Computed values

Compound  Symmetry  System  lab value  Functional  Remark  Result
β-indium monoselenide  -  -  InSe (phase not stated): electron mass 0.143 m_e  rVV10  doubtful: the gap is so narrow that the bands may be inverted  effective mass of electrons 0.06 mₑ
ordered Si1.25Ge1.75N4  P1  -  -  DFT (PBE)  -  lattice parameter a 5.862 angstrom; b 8.069 angstrom; unit cell dimension c 8.092 angstrom
PtCuAl3  P3m1  Ni_Cu center, 1-in-6 replacement  -  DFT (PBEsol)  -  substitutional energy -1.08 eV
TiTa2MoSi8  Pmm2  -  -  DFT (PBE)  -  lattice parameter a 3.539 angstrom; b 3.569 angstrom; unit cell dimension c 13.99 angstrom; crystallographic density Dx 6.864 g/cm3; mean nearest-neighbor separation 2.516 angstrom; mean interatomic distance between tantalum and its 8 nearest neighbouring atoms 2.651 angstrom
Nb2HfO6  P42/mnm  neutral V_Hf center, 36-atom host supercell  -  r2SCAN meta-GGA  doubtful  net magnetic moment of the simulation cell (spin only) 0.144 μB; largest atomic spin magnetic moment 0.035 μB
ordered InP0.8Sb0.2  R3m  -  -  PET-OMat-S+D3(BJ) (machine-learned potential)  doubtful: the cell is unstable against strain in DFT  stiffness matrix element C44 21.34 GPa; isotropic Poisson ratio (VRH) 0.308; Vickers hardness (empirical model) 3.767 GPa; polycrystalline longitudinal sound velocity 4.241 km/s; vt (polycrystal) 2.235 km/s; Debye temperature from elastic constants 247.2 K
ordered PtGe0.5Si0.5  P21/m  (010) surface plane, 3.6 Å thick film  -  revPBE  doubtful: it includes the strain energy of another functional's geometry  E_surf 0.86 J/m^2
ordered Hf0.5Ti1.5N  Amm2  (010) surface plane, 10.4 Å thick film  -  DFT (PBE)  -  work function φ 3.57 eV